r2SCAN gives C at the (210)[001] Σ5 STGB of bcc Mo (number of solute atoms per unit GB area = 1.13 nm⁻²) (remark: this method missed its lab check) a segregation energy from its most stable site in bulk Mo (negative if bound) (most stable site) of -2.31 eV.
LAK on r2SCAN geometries predicts that an In atom (bonded to 5 O; 2.90 Å from the defect) at interstitial H (charge -1; as H on metal; nearest metals Ga at 1.6 Å, Zn at 1.7 Å, In at 2.9 Å, Zn at 3.0 Å and Zn at 3.5 Å) in amorphous InGaZnO4 (remark: such values missed their lab check, which had only other elements; a learned potential made the glass; usually not the lowest form at this charge; includes a lasting rearrangement of the glass) has a quadrupole coupling C_Q of ¹¹⁵In of 150 MHz.
PBE0-D3(BJ) on r2SCAN+rVV10 geometries predicts that the reaction Si-O + HCl → Si-Cl + H-O of one molecule with one Si-O bond in SiO2 (amorphous) (one site chosen for a low-lying TS, d(Si–O) = 1.62 Å, ∠Si–O–Si = 128°, 4 O on the attacked Si, 2 Si on the leaving O) (remark: a learned potential made the glass) has a theoretical gap of the cell at Γ (before the molecule comes) of 8.30 eV, a theoretical gap of the cell at Γ (with the molecule beside it, before it reacts) of 7.84 eV and a theoretical gap of the cell at Γ (in the product) of 7.46 eV.
optB88-vdW//rev-vdW-DF2 predicts that CH3C(O)CHC(CH2)O(a) → CH2C(O)CHC(CH2)O(a) + H(a) on the Ru(10-15) facet (remark: the same calculation in rev-vdW-DF2 missed its lab check) has an activation barrier from the adsorbed reactant of 0.35 eV.
r2SCAN gives a Zn atom (neighbours O at 1.96, 2.00, 2.06, 2.11 and 2.17 Å; nearest metal Ga at 2.75 Å; 3.37 Å from the defect) at an O vacancy (charge +2; the missing O was bonded to 3 Ga; nearest metals Ga at 2.4 Å, Ga at 2.5 Å, Ga at 2.6 Å, Ga at 2.8 Å and Zn at 3.0 Å) in amorphous gallium zinc oxide with an atomic Ga:Zn ratio of 2:1 (remark: not checked against measurements; a learned potential made the glass; includes a lasting rearrangement of the glass; without the cell's charged background, about 0.2 eV higher per unit of positive charge; with the core hole its sign may differ) an initial-state Zn 1s binding-energy shift (relative to its element's mean in the defect-free film) of -0.50 eV and an initial-state Zn 1s binding-energy shift (relative to the same atom without the defect) of -0.31 eV.
HSE06 on r2SCAN+rVV10 geometries gives a vacancy of oxygen at the 180-degree domain wall on (010) in polar orthorhombic (Pca21) HfO2 (tetragonal mode in phase across the wall, in-register polar layers, 0 charge state, defect position (0.25, 0.25, 0.25) in nonpolar parent cell units, O site of coordination number 4, one defect every 53 Å² of wall) (remark: not checked against measurements) a binding energy to the wall (positive if they attract) of -0.002 eV and a size of its energy difference between the two domains of 0.001 eV.
B2GP-PLYP-D3(BJ)//ωB97X-D3(BJ) predicts that the gas-phase dissociative electron attachment e⁻ + GeF(dmamp) → Ge(dmamp) + F⁻ (dmamp: 1-dimethylamino-2-methyl-2-propoxo) (remark: not checked against measurements) has a thermochemical threshold energy at 0 K of 2.37 eV.
r2SCAN predicts that wurtzite AlN with Mg on 25% of the cation sites and Ta on 12.5% of the cation sites ((0001) film at 0% biaxial strain, one quasi-random Al30Mg12Ta6N48 cell) (remark: not checked against measurements) has a static permittivity perpendicular to c (at fixed strain) of 8.89 and a static permittivity along c (at fixed strain) of 11.18.
PBEsol on HSE06 geometries predicts that a Si dangling bond (backed by three Si) (charge -1; 0.4 Å into the Si from the Si/SiO2 interface at the channel's upper face; nearest its centre are Si at 0.0 Å, Si at 2.3 Å and Si at 2.4 Å) in a stack of lanthanum-doped HfO2/SiO2 on (001) silicon (remark: atoms' shifts narrowly missed their lab check; one small model of the interface) has an initial-state O 1s binding-energy shift caused by the defect (one atom 3.4 Å from the defect's centre) of -0.20 eV, an initial-state Si 2p binding-energy shift caused by the defect (one atom 3.5 Å from the defect's centre) of -0.17 eV, an initial-state Si 2p binding-energy shift caused by the defect (mean over 2 atoms 3.7 Å from the defect's centre) of -0.32 eV, an initial-state O 1s binding-energy shift caused by the defect (mean over 2 atoms 3.8 Å from the defect's centre) of -0.12 eV, an initial-state Si 2p binding-energy shift caused by the defect (one atom 3.9 Å from the defect's centre) of -0.25 eV and an initial-state Si 2p binding-energy shift caused by the defect (mean over 3 atoms 4.0 Å from the defect's centre, the lower in value of 2 sorts there) of -0.29 eV.
HSE06 on r2SCAN geometries (VASP) predicts that substitutional Al on the Si site at the I3 (T2) (0001) stacking fault in hexagonal Si [P63/mmc] (q = -1) (remark: not checked against measurements) has a segregation energy (on the site nearest the fault plane, negative if bound) of 0.022 eV and a segregation energy (on the lowest site near the fault, negative if bound) of 0.022 eV.
PBEsol predicts that the band of the Si-H stretch of SiH bonded to two Ge and Si (one mode per cell) at the reacting site before the step Si-H* + MoO2Cl2 → Si-MoO2Cl* + HCl on hydrogen-terminated Si0.5Ge0.5(100) (2×1 reconstruction, one hydrogen atom at each end of every dimer) (simulation cell of 1.2 nm²) (remark: not checked against measurements; one random arrangement of the alloy) has an infrared intensity (per cell, field normal to the surface) of 15 km/mol.
HSE06 on r2SCAN geometries predicts that Ti-substituted InGaZnO4 (R3m, 11.1% of the Zn sublattice, 1.4×10²¹ cm⁻³) (periodically doped crystal, Ga and Zn segregated by layer, neutral dopants, cell held at the pristine r2SCAN size and shape, no spin-orbit interaction) (remark: not checked against measurements) has a mean energy of the second-lowest majority-spin Ti d level in the conduction band (above the valence band edge) of 6.23 eV, a bottom of the second-lowest majority-spin Ti d level in the conduction band (above the valence band edge) of 6.17 eV, a top of the second-lowest majority-spin Ti d level in the conduction band (above the valence band edge) of 6.35 eV, a filling of the second-lowest majority-spin Ti d level in the conduction band of 0.0 % and a share on Ti of the second-lowest majority-spin Ti d level in the conduction band of 70 %.
transition-state theory on r2SCAN+rVV10 (no better than guessing on published processes) predicts that the initial uptake of MoCl5 after the inhibitor butyl(dimethylamino)dimethylsilane (100 Pa; a full layer wherever it stays) on bare W(110) versus amorphous Si3N4 with 4.3 NH2 and 4.3 NH per nm² (precursor at 10 Pa) (remark: this method missed its lab check on sticking probabilities; first steps on ideal surfaces, not a film's selectivity; one patch of a glass that a learned potential made; the slab has a lower form; this approach missed its lab check on selectivity; uptake on Si3N4 may be too high; uptake on W(110) is rough) has a log10 of the uptake rate on W(110) over that on Si3N4 (250 °C) of 0.0, a log10 of the uptake rate on W(110) over that on Si3N4 (400 °C) of 0.1 and a log10 of the uptake rate on W(110) over that on Si3N4 (550 °C) of 0.5.
HSE06 on r2SCAN geometries predicts that an O atom (bonded to 1 In and 3 Zn; 3.57 Å from the defect) at interstitial H (charge -1; as H on metal; nearest metals Zn at 1.8 Å, In at 1.8 Å, Ga at 2.3 Å, Zn at 2.6 Å and In at 3.5 Å) in amorphous 3:1:2 indium-gallium-zinc oxide (remark: such values missed their lab check; a learned potential made the glass; usually not the lowest form at this charge) has a quadrupole coupling C_Q of ¹⁷O of -3.99 MHz.
ωB97M-V//ωB97X-D3(BJ) predicts that GaH2(OH)⁺ → OH⁺ + GaH2 (gas phase) (remark: not checked against measurements) has a dissociation energy at 0 K of 7.10 eV.
r2SCAN+rVV10//rev-vdW-DF2 predicts that the dissociation of CH3NH* into CH3N* and H* on N-terminated ε-TaN(10-11) (remark: the same calculation in rev-vdW-DF2 missed its lab check) has an activation barrier from the adsorbed reactant of 0.85 eV.